C10H6Br2AuI4N2 in P-1 / DFT (LDA) (remark: doubtful: the average over energy may be far from the value at the Fermi level itself, and can even change the other way) / density of states within about 0.4 eV of the Fermi level 0.112 states/eV per atom